crystal; symmetry; case; functional; remark; result
wurtzite AlN; -; lithium-silicon pair (Li_Al–Si_Al), charge 0, spin 1/2, about C1 symmetry, nucleus: N with 4 Al at 1.89 to 1.91 Å, 2.89 Å from the atom with the most spin; DD-PBE0 on HSE06 geometries; -; "isotropic ¹⁴N hyperfine coupling a 3.37 MHz; axial ¹⁴N hyperfine coupling b (A∥ = a + 2b) 2.44 MHz; quadrupole coupling eQVzz/h of ¹⁴N 0.21 MHz; net spin on the atom (in its Voronoi cell) 0.042 electrons"
wurtzite GaN; -; cadmium-magnesium pair (Cd_Ga–Mg_Ga), charge -1, spin 1/2, about Cs symmetry, nucleus: N with 2 Ga at 1.91 Å, 1 Mg at 2.05 Å and 1 Cd at 2.25 Å, with the most spin; HSE06; -; "principal ¹⁴N hyperfine value (smallest in size) -11.1 MHz; principal ¹⁴N hyperfine value (middle in size) -11.2 MHz; principal ¹⁴N hyperfine value (largest in size) 81.2 MHz; core-polarization part of the isotropic ¹⁴N hyperfine coupling -31.2 MHz"
HfSiO4; I41/amd; P on Si's site next to P on Si's site, charge +1, spin 1/2, about C1 symmetry, nucleus: O with 1 P at 1.68 Å and 2 Hf at 2.11 to 2.19 Å, 1.68 Å from the atom with the most spin; r2SCAN on HSE06 geometries; "this charge is never the stable one; in a test radical the isotropic part was over 25% off the all-electron value"; "isotropic ¹⁷O hyperfine coupling a -157 MHz; axial ¹⁷O hyperfine coupling b (A∥ = a + 2b) -27.2 MHz"
non-crystalline In-Ga oxide of metal composition In:Ga = 3:1; -; "Ga atom (bonded to 4 O; 3.43 Å from the defect) at an O vacancy (charge +2; the missing O was bonded to 2 In and 1 Ga; nearest metals Ga at 2.0 Å, In at 2.5 Å, In at 3.0 Å, In at 3.2 Å and Ga at 3.4 Å)"; r2SCAN; "not checked against measurements; a learned potential made the glass; includes a lasting rearrangement of the glass; without the cell's charged background, about 0.2 eV higher per unit of positive charge; with the core hole its sign may differ"; "initial-state Ga 1s binding-energy shift (relative to its element's mean in the defect-free film) -0.15 eV; initial-state Ga 1s binding-energy shift (relative to the same atom without the defect) -0.08 eV"
reaction Ir(hfac)(CO)2(g) → Ir(s) + 15/4 C(s) + 5/4 CF4(g) + 2 CO2(g) + HF(g); -; hfac: hexafluoroacetylacetonate; RPBE//rev-vdW-DF2; this method missed its lab check, putting depositions too far uphill; "electronic reaction energy -3.02 eV; reaction free energy with each gas at 1 bar (200 °C) -5.12 eV; reaction free energy with each gas at 1 bar (300 °C) -5.53 eV; reaction free energy with each gas at 1 bar (400 °C) -5.93 eV"
the reaction Mo(CH2CHCH2)Cp(CO)2* → Mo(CH2CHCH2)Cp(CO)* + CO* on Mo(110) precovered with 11.4 H per nm²; -; 1.75 nm² cell; harmonic transition-state theory on RPBE//rev-vdW-DF2; "the barrier may be far too high, as the top wasn't joined to the reactant; no saddle, as the path falls straight to the products; may be too fast, as any rise to the separated fragments isn't counted"; log10 of the reaction probability per collision from the gas (300 °C, if the layer doesn't block it) -8.9
hexagonal TiB₂; P6/mmm; bismuth substituting for boron; RPBE on r2SCAN geometries; "not checked against measurements; may not be converged with the cell's size"; solution energy (against bulk Bi and bulk B) 11.98 eV
bare Al(111) substrate; -; ordered monolayer of the phosphonic acid C12H27O3P (R-PO(OH)2 → RPO3* + H2, R = dodecyl), grafting density 3.63 molecules/nm², 1 per simulation cell; optB88-vdW on rev-vdW-DF2 geometries; "not checked against measurements; a thicker slab binds a little more weakly"; reaction energy per molecule (from the uncoated surface and the gas, negative if favourable) -4.72 eV
GeSe glass; -; one N2 molecule, static structure, most stable location in one simulation box, center-to-nearest-atom distance in undisturbed glass: 3.34 Å, shortest contact: N···Ge 3.35 Å; r2SCAN+rVV10; a learned potential made the glass; "Bader charge of the molecule -0.05 e; bond length in the molecule 1.113 Å; largest displacement of an atom of the glass 0.19 Å; strain energy of the glass 0.02 eV"
gaseous GaMe2(NiPr2); -; name: (diisopropylamido)dimethylgallium; G0W0@ωB97X-D3(BJ)//ωB97X-D3(BJ); not checked against measurements; "binding energy of occupied level 14 (counted from the highest, with levels of like energy grouped) 19.6 eV; binding energy of occupied level 15 (counted from the highest, with levels of like energy grouped) 21.8 eV; binding energy of occupied level 16 (counted from the highest, with levels of like energy grouped) 22.0 eV; binding energy of occupied level 17 (counted from the highest, with levels of like energy grouped) 22.3 eV; binding energy of occupied level 18 (counted from the highest, with levels of like energy grouped) 22.8 eV; binding energy of occupied level 19 (counted from the highest, with levels of like energy grouped) 24.8 eV"
amorphous In-Ga-Zn oxide (In:Ga:Zn = 1:3:2); -; Zn atom (bonded to 4 O at 1.93 to 2.15 Å), defect-free, quenched sample 6; HSE06 on r2SCAN geometries; "such values missed their lab check; a learned potential made the glass"; quadrupole coupling C_Q of ⁶⁷Zn -29.0 MHz
hydroxylated β-Ga₂O₃(010) with 5.8 terminal and 5.8 bridging OH/nm²; -; reaction O-H* + GaMe2Cl → O-GaMeCl* + CH4 (first ligand exchange), A = 1.37 nm² per surface cell; transition-state theory on rev-vdW-DF2//r2SCAN+rVV10; "r2SCAN+rVV10 missed its lab check on barriers; a lower path may exist"; log10 of the rate constant of crossing the barrier in s⁻¹ (from the adsorbed state, 400 °C) 3.9